rev-vdW-DF2 predicts that the band of the antisymmetric C-H stretch of CH3 bonded to O (4 modes per cell) at the reacting site after the step O-H* + SiPh(OMe)3 → O-SiPh(OMe)2* + MeOH on hydroxylated α-Al2O3(0001), with 15.3 bridging OH per nm² (1.4 nm² cell) (remark: not checked against measurements; the product may have lower forms) has an IR intensity per cell with the field normal to the surface of 14 km/mol. r2SCAN+rVV10 gives the band of the symmetric Mo-Cl stretch of Cl bonded to Mo (one mode per cell) at the reacting site before the step O-MoCl4* + H2S → O-MoCl3(SH)* + HCl (earlier: MoCl5 binds at O-H and loses Cl as HCl) on α-cristobalite SiO2(101) surface with 4.9 single silanol groups per nm² (lateral cell size 1.6 nm²) (remark: not checked against measurements) an IR intensity per cell with the field normal to the surface of 14 km/mol. r2SCAN+rVV10 gives the band of the rock of GeH3 bonded to Ge (4 modes per cell) at the reacting site after the step Ge2H6(g) → GeH3* + GeH3* (at two bonded surface atoms (bare Ge and bare Ge)) on otherwise hydrogen-terminated Si(110) surface (lateral cell size 1.3 nm²) (remark: not checked against measurements; the product may have lower forms) an IR intensity per cell with the field normal to the surface of 2.3 km/mol. rev-vdW-DF2 gives the band of the N-C stretch of CH3 bonded to N (mixed with the C-C stretch of CH3 bonded to C; the lower in wavenumber of 2 such; one mode per cell) at the reacting site before the step N-Hf(NH2)(NEtMe)2* + NH3 → N-Hf(NH2)2(NEtMe)* + HNEtMe (earlier: Hf(NEtMe)4 binds at N-H and loses NEtMe as HNEtMe, then NH3 replaces the grafted group's NEtMe with NH2, releasing HNEtMe) on β-Si3N4(0001) with 6.0 NH2 and 6.0 NH per nm² (1.5 nm² cell) (remark: not checked against measurements) an IR intensity per cell with the field normal to the surface of 4.1 km/mol. r2SCAN+rVV10 predicts that the band of the antisymmetric stretch of H bonded to Mo and Si (mixed with the symmetric stretch of H bonded to Mo and Si; the higher in wavenumber of 2 such; one mode per cell) at the reacting site before the step SiH2Cl* → SiH2* + Cl* (earlier: SiH2Cl2 dissociates at its bond to Cl) on bare Mo(110) surface (lateral cell size 1.1 nm²) (remark: not checked against measurements) has an IR intensity per cell with the field normal to the surface of 3.9 km/mol. PBEsol gives the band of the symmetric Mo-O stretch of O bonded to Mo and two Zr (mixed with the skeletal bend at Zr bonded to seven O; skeletal bend at Zr bonded to six O; one mode per cell) at the reacting site after the step O-H* + MoO2Cl2 → O-MoO2Cl* + HCl on hydroxylated monoclinic ZrO2(001), with 7.5 bridging OH per nm² (1.1 nm² cell) (remark: not checked against measurements; the product may have lower forms; less sure, as it couples to atoms that were held) an IR intensity per cell with the field normal to the surface of 77 km/mol. r2SCAN+rVV10 predicts that the band of the umbrella of CH3 bonded to Pt (the higher in wavenumber of 2 such; one mode per cell) at the reacting site after the step Pt(MeCp)Me3 → C9H15Pt* + H* (Pt(MeCp)Me3 dissociates at a C-H bond of the ring's methyl) on Ru(0001), with a quarter layer of O in hcp hollows (2×2) (1.0 nm² cell) (remark: not checked against measurements; the product may have lower forms) has an IR intensity per cell with the field normal to the surface of 31 km/mol. r2SCAN+rVV10 predicts that the band of the antisymmetric Si-H stretch of SiH3 bonded to Ge (2 modes per cell) at the reacting site after the step SiH4(g) → SiH3* + H* (at two bonded surface atoms (bare Ge and bare Ge)) on otherwise hydrogen-terminated Ge(110) surface (lateral cell size 1.4 nm²) (remark: not checked against measurements; the product may have lower forms) has an IR intensity per cell with the field normal to the surface of 0.0 km/mol. r2SCAN+rVV10 gives the band of the O-H stretch of weakly hydrogen-bonded OH bonded to Ga (one mode per cell) at the reacting site before the step O-H* + HfCl4 → O-HfCl3* + HCl on OH-terminated amorphous InGaZnO4 (6.9 OH nm⁻²) (lateral cell size 1.2 nm²) (remark: not checked against measurements; one small patch, and a learned potential made the glass) an IR intensity per cell with the field normal to the surface of 0.9 km/mol. rev-vdW-DF2 gives the band of the antisymmetric N-H stretch of hydrogen-bonded NH2 bonded to Ga (one mode per cell) at the reacting site after the step N-H* + SiMe3(NMe2) → N-SiMe3* + HNMe2 on GaN(10-10), with one NH2 on each top Ga and one H on each top N (1.0 nm² cell) (remark: not checked against measurements; the product may have lower forms) an IR intensity per cell with the field normal to the surface of 3.5 km/mol. rev-vdW-DF2 predicts that the band of the bend of SiH bonded to three Rh (2 modes per cell) at the reacting site after the step SiH2Cl* → SiH2* + Cl* (earlier: SiH2Cl2 dissociates at its bond to Cl) on bare Rh(111) surface (lateral cell size 1.0 nm²) (remark: not checked against measurements; the product may have lower forms) has an IR intensity per cell with the field normal to the surface of 0.4 km/mol. r2SCAN+rVV10 gives the band of the C-H stretch of CH bonded to two C and Ir (the higher in wavenumber of 2 such; 4 modes per cell) at the reacting site after the step RuCp2 → Ru(C5H5)* + C5H5* on Ir(111) + 1/4 ML O (fcc hollows, 2×2) (lateral cell size 1.0 nm²) (remark: not checked against measurements; the product may have lower forms) an IR intensity per cell with the field normal to the surface of 1.6 km/mol.